GaAlN2 (P3m1), -1.5% biaxial strain in the (0001) plane by PBE+D3(BJ) → mean electron mass 0.27 electron masses
SnSi5Ge6 (P-4m2) by GGA-PBEsol → energy of formation 0.0 eV per atom